Calculations on C9H12OS5 (P-1) with HSE06 yield a calculated smallest direct gap of 2.96 eV and a calculated fundamental gap including spin–orbit effects of 2.96 eV.